Calculated properties

Within DFT-r2SCAN, Mg4Y5Zr [P4/mmm] is found to have a log-log slope of magnetic moment versus volume of 1.49 and a bulk modulus of elasticity of 45.7 GPa.
LaZn7 [Immm] was studied in DFT-r2SCAN, where its Vzz at the La nucleus equals -7.87 ×10²¹ V/m², its electric field gradient asymmetry η at the lanthanum nucleus equals 0.31, its magnitude of the La quadrupole coupling constant equals 39.2 MHz and its max. NQR freq. (La) equals 8.32 MHz.